First-principles data

| Formula | Symmetry | System | Functional | V/N [Å³/atom] |
|---|---|---|---|---|
| TaMn6Al3As3 | No. 187 | under biaxial strain of -1.2% in the (0001) plane | DFT (PBEsol) | 13 |